[r2SCAN] GaAu2Pt4Ni26Ge30B [Pm]: density = 9.28 g/cm³, cohesive energy = 4.56 eV/atom, states at Fermi level = 0.279 per eV per atom
[r2SCAN] AcAs [Fm-3m], without spin polarization: density = 7.50 g/cm³, cohesive energy = 4.98 eV/atom
[r2SCAN] Ti12Zn8N9 [P-1]: density = 5.96 g/cm³, energy above competing phases = 15 meV/atom, cohesive energy = 5.12 eV/atom, states at Fermi level = 0.39 per eV per atom
[MS2] SrO2 [I4/mmm]: density = 4.74 g/cm³; vs experiment: density 4.71 g/cm³ (tetragonal, X-ray density)
[r2SCAN] Na2S·5H2O [Cmcm]: density = 1.62 g/cm³, energy above competing phases = -8 meV/atom, cohesive energy = 3.48 eV/atom; vs experiment: density 1.58 g/cm³
[r2SCAN] Mn6Ga2B [I4/mmm]: density = 6.58 g/cm³, energy above competing phases = 70 meV/atom, cohesive energy = 3.64 eV/atom, states at Fermi level = 0.45 per eV per atom
[r2SCAN] NbNa3O4 [P1], without spin polarization: density = 3.80 g/cm³, cohesive energy = 5.03 eV/atom; vs experiment: NbNa3O4 (cubic): density 3.83 g/cm³
[r2SCAN] In8Cu4Rh3Li [Pm-3m]: density = 9.31 g/cm³, energy above competing phases = 117 meV/atom, cohesive energy = 3.49 eV/atom, states at Fermi level = 0.30 per eV per atom